Calculated properties

normal spinel magnesium aluminum oxide, interstitial Pd atom (Pdᵢ) | r²SCAN (remark: the spin is unsure; a lower state may be missing) | unpaired-electron count n_unp at a net charge of +3: 1 | unpaired-electron count n_unp at a net charge of +2: 2 | unpaired-electron count n_unp at a net charge of +1: 1 | unpaired-electron count n_unp at a net charge of 0: 0.0 | unpaired-electron count n_unp at a net charge of -2: 0.0 | m_loc(Pd), q = +3, PAW-sphere projection: 0.62 μ_B